{"formula": "Hf2Pd3Pt3", "sg": "Fmmm, No. 69", "xc": "PET-OMAD-S (machine-learned potential)", "v_t (polycrystal) [km s⁻¹]": 2.465, "θ_D from the mean sound velocity [K]": 327.4}
{"formula": "CaClNSr", "sg": "R3m, No. 160", "xc": "GGA-PBEsol", "v_t (polycrystal) [km s⁻¹]": 3.141, "θ_D from the mean sound velocity [K]": 380.1}
{"formula": "HgMgSeTe", "sg": "Cm, No. 8", "xc": "SevenNet-0 (machine-learned potential)", "v_t (polycrystal) [km s⁻¹]": 1.486, "θ_D from the mean sound velocity [K]": 156.9}
{"formula": "CdHg3S2SeTe", "sg": "Cm, No. 8", "xc": "GGA-PBEsol", "v_t (polycrystal) [km s⁻¹]": 1.386, "θ_D from the mean sound velocity [K]": 153.0}